Simulation summary

With HSE12s, we obtain for Mg6Pd2AlGa in Pmm2, no. 25 (under uniaxial strain of -0.5% in the [010] direction) (remark: doubtful) a ΔE vs. the undeformed cell of 0.187 meV/atom.